The (001) surface of ScPd7 (space group Cmmm) was studied in r²SCAN, where its specific surface energy equals 1.62 J m⁻².

Within r²SCAN+U ΔSCF, scaled to measurement, CaC2-type barium dioxide is found to have an estimated E_abs (Ce³⁺, lowest 4f→5d) of 3.02 eV.

Within GGA-PBEsol, the Zr13Hg6N8(0001) surface (space group P-3m1, trigonal) is found to have a work function φ of 4.53 eV.

LiAlSnSiN4 (space group I-4, tetragonal) was studied in r²SCAN, where its volume equals 11.2 Å³ per atom.

the Hf12O23(11-1) surface (space group C2, monoclinic) was studied in r²SCAN, where its specific surface energy equals 1.31 J m⁻².

the KGd2H2Se2(0001) surface (space group P63/mmc, hexagonal) was studied in r²SCAN, where its work function φ equals 1.61 eV.

Within derived from HSE06, and from the study of doping limits (r²SCAN, against HSE06's band edges), NaCaSiTe3 (space group C2/m, monoclinic) is found to have an energy difference between the n-type and p-type doping limits of 0.58 eV.

Tl2MoO6 (space group C2/c, monoclinic) was studied in DD-r²SCANH with spin-orbit coupling, where its theoretical VBM–CBM gap equals 2.17 eV.